FeSb3O7 in C2221, (110) surface / HSE06, as a correction to r2SCAN+rVV10 (remark: a learned potential puts a cut that couldn't be used 0.07 J/m² lower; the crystal distorts in a learned potential) / ionisation energy calculated with HSE06: 5.26 eV / hybrid-functional (HSE06) electron affinity at the most stable facet: 4.82 eV
ordered ZnSn0.5Ge0.5P2 in I-4, No. 82, start: r²SCAN / G₀W₀@r2SCAN / minimum direct G0W0 band gap (r2SCAN starting point): 2.01 eV / r2SCAN-based G0W0 direct–fundamental gap difference: 0.07 eV
CaO7Si2Zr in C2, No. 5 / r2SCAN+rVV10 / shear modulus of elasticity: 66 GPa / tensile modulus: 172 GPa
GeNb in P213, No. 198, point defect C_i / r2SCAN meta-GGA / single-atom carbon binding energy in the host: -1.82 eV / lattice volume expansion due to a single carbon interstitial: 7.3 Å³ / change in total magnetization of the cell upon insertion of one C atom: 0.00 μ_B
Hg4BeSe5 in I-4 / r2SCAN+rVV10 / net magnetization: 0.00 μB per atom
Fe5Li5Ni2O12 in C2, No. 5, neutral point defect V_O / r2SCAN+U / M_tot(with vacancy) − M_tot(pristine): 2 μ_B
(001)-oriented Ag7Nb4O24RbTa4 surface in I4mm, No. 107 / r2SCAN meta-GGA (remark: may be polar) / γ_surf: 0.74 J m-2
(103)-oriented B2Fe2Tm surface in I4/mmm, No. 139 / r2SCAN meta-GGA / work function: 3.36 eV
Hf11N12 in P-1, (1-20) surface / DFT (PBEsol) / work function: 2.67 eV
InNaO6Si2 pyroxene, face: (1 1 -1) / a learned potential, on slabs that it relaxed and DFT didn't / weighted surface energy ⟨γ⟩ from the Wulff construction (slabs optimised with an ML potential, not with DFT): 1.078 J m-2 / surface area share of the dominant form in the equilibrium morphology (slabs relaxed by ML potential, not DFT): 52 % / equilibrium morphology flatness from MLFF-optimised slabs without DFT re-optimisation: 1 / elongation of the equilibrium crystal shape from slabs relaxed with a machine-learned potential rather than DFT: 1.31 / ECS sphericity from MLFF-relaxed slabs without DFT relaxation: 0.85 / A_{11−1}/A_total in the Wulff construction (slabs relaxed by MLIP, not by DFT): 44 %
MgHgTe2 in R3m, neutral Hg vacancy / r2SCAN meta-GGA / M_tot(with vacancy) − M_tot(pristine): 0.00 μ_B
Ta3WMoAs4 in Cm / r2SCAN meta-GGA / volume per atom: 17.8 Å³ per atom
CdClF in R-3m, No. 166 / HSE06 hybrid DFT / computed band gap: 4.57 eV
(11-20)-oriented PdTc3 surface in P63/mmc, No. 194 / r2SCAN meta-GGA / γ_surf: 2.76 J m-2
(130)-oriented Ge3Rh5 surface in Pbam, No. 55 / r2SCAN meta-GGA / γ_surf: 1.72 J m-2
CdLaNi in Cmcm, No. 63 / r2SCAN meta-GGA / ΔEf: -0.33 eV atom⁻¹